{"formula": "monoclinic Cu3BrI2", "sg": "Cm, No. 8", "case": "ordered variant in Cm", "xc": "HSEsol", "remark": "doubtful: it includes the strain energy of another functional's geometry", "ΔE vs. Imm2 order [meV atom⁻¹]": 2.795}